Comparing methods with experiment: density

Lu2Te3 (Fddd). Calculations give 7.31 g/cm³ with DFT (r2SCAN), 7.49 g/cm³ with r²SCAN+rVV10 and 7.251 g/cm³ with hybrid DFT (HSE06). Experiment gives 7.8 g/cm³.

alpha-SnS (Pnma). Calculations give 4.897 g/cm³ with DFT-PBE, 4.942 g/cm³ with hybrid DFT (HSE06) and 4.9 g/cm³ with DFT (r2SCAN). In the lab it is 5.16 g/cm³ (herzenbergite, measured specific gravity) and 5.08 g/cm³ (orthorhombic).

Ti2GaN (P63/mmc). Calculations give 5.68 g/cm³ with DFT-PBE, 5.88 g/cm³ with DFT-PBEsol and 5.78 g/cm³ with DFT (r2SCAN). In the lab it is 5.75 g/cm³ (hexagonal, from lattice parameters).

NdMn2O5 (Pbam). Calculations give 5.96 g/cm³ with r²SCAN+U. In the lab it is 5.98 g/cm³ (X-ray).

Li2EuGeS4 (I-42m). Calculations give 3.872 g/cm³ with DFT-PBEsol, 3.77 g/cm³ with r²SCAN+rVV10 and 3.66 g/cm³ with DFT-PBE. Measurements give 3.694 g/cm³ (tetragonal, 173 K, calculated from X-ray cell).

Be3N2 (Ia-3). Calculations give 2.75 g/cm³ with r²SCAN+rVV10, 2.76 g/cm³ with hybrid DFT (HSE06) and 2.74 g/cm³ with DFT (r2SCAN). Measurements give 2.71 g/cm³ (cubic).

wurtz-kesterite Li2CoSnS4. Calculations give 3.13 g/cm³ with DFT (r2SCAN) and 3.09 g/cm³ with DFT-PBE. In the lab it is 3.139 g/cm³ (monoclinic, calculated from X-ray cell).

CaMg2Bi2 (P-3m1). Calculations give 5.707 g/cm³ with DFT-PBEsol, 5.487 g/cm³ with DFT-PBE and 5.594 g/cm³ with DFT (r2SCAN). In the lab it is 5.8 g/cm³ (Al2CaSi2 type, direct density measurement).